Simulation summary

Q: What does MACE-MPA-0 (machine-learned potential) give for Ge2Si2TaTi3 (Pmmm)?
A: The frequency of the lowest Γ-point optical mode (negative values denote imaginary frequencies) is 20.91 cm-1.

Task: estimate the DFT-PBEsol result for Al3As2P (Imm2).
Answer: frequency of the lowest Γ-point optical mode (negative values denote imaginary frequencies) 91.98 cm-1, orientationally averaged electronic relative permittivity εr,∞ 9.140 and directionally averaged long-wavelength refractive index 3.023

Q: What does DFT (LDA) give for Mg3ZnO4 (Pm-3m) (+2% biaxial strain in the (001) plane) (remark: doubtful)?
A: The frequency of the lowest Γ-point optical mode (negative values denote imaginary frequencies) is 171.2 cm-1.

Task: estimate the MACE-MPA-0 (machine-learned potential) result for ordered In0.5Ga0.5AlO3 (Cm).
Answer: frequency of the lowest Γ-point optical mode (negative values denote imaginary frequencies) 78.84 cm-1

Task: estimate the DFT-PBEsol result for antifluorite Rb2S (Fm-3m).
Answer: frequency of the lowest Γ-point optical mode (negative values denote imaginary frequencies) 82.30 cm-1, orientationally averaged electronic relative permittivity εr,∞ 3.267, directionally averaged long-wavelength refractive index 1.808 and optical birefringence (extraordinary minus ordinary) 0.000

Task: estimate the DFT-r2SCAN result for ordered Al0.25In0.75P (P-43m).
Answer: frequency of the lowest Γ-point optical mode (negative values denote imaginary frequencies) 70.11 cm-1

Task: estimate the SevenNet-l3i5 (machine-learned potential) result for BaO6PbZr2 (Amm2).
Answer: frequency of the lowest Γ-point optical mode (negative values denote imaginary frequencies) -39.97 cm-1

Q: What does DFT-PBEsol give for B2 RuSi (biaxial ε∥ = +3%, (110) plane)?
A: The frequency of the lowest Γ-point optical mode (negative values denote imaginary frequencies) is 142.8 cm-1.

Q: What does DFT-PBE give for chalcopyrite CdSiAs2 (I-42d) (+3% biaxial strain in the (001) plane)?
A: The frequency of the lowest Γ-point optical mode (negative values denote imaginary frequencies) is 46.38 cm-1.

Task: estimate the SevenNet-0 (machine-learned potential) result for Au3CdNiSe4 (P-43m).
Answer: frequency of the lowest Γ-point optical mode (negative values denote imaginary frequencies) -73.46 cm-1

Q: What does DFT-PBEsol give for C2NbSi (P63mc)?
A: The frequency of the lowest Γ-point optical mode (negative values denote imaginary frequencies) is 83.71 cm-1.

Q: What does DFT-PBEsol give for Li2VNbO6 (R-3)?
A: The frequency of the lowest Γ-point optical mode (negative values denote imaginary frequencies) is -331.6 cm-1.